{"compound": "TiNbSi", "space_group": "I4mm", "method": "r2SCAN+SOC", "density of states within about 0.2 eV of the Fermi level [states/eV per atom]": 0.822, "mean Fermi velocity [10⁵ m/s]": 2.835}
{"compound": "NaRhSe₂", "space_group": "R3m", "method": "HSE", "density [g/cm³]": 5.323, "mean distance to the nearest neighbour [Å]": 2.579, "lattice constant a [Å]": 3.761, "lattice constant c [Å]": 21.69, "mean distance from the Na site to its 5 nearest neighbours [Å]": 2.940}
{"compound": "CaZnOTe", "space_group": "P6₃mc", "method": "DFT-LDA", "hole mass (harmonic mean over directions) [m_e]": 0.288}
{"compound": "Al₅P₂As₂Bi", "space_group": "R3m", "system": "(0001) in-plane biaxial strain of -1%", "method": "r²SCAN", "density of states within about 0.2 eV of the Fermi level [states/eV per atom]": 0.063, "energy relative to the unstrained cell [meV/atom]": 2.272, "mean in-plane stress, positive in tension [GPa]": -1.562}